When the Nb-W-Al compound Nb6WAl [Amm2] is calculated with DFT (r2SCAN), the ε2^inter(3 eV) is 17 and the ε2^inter(5 eV) is 14.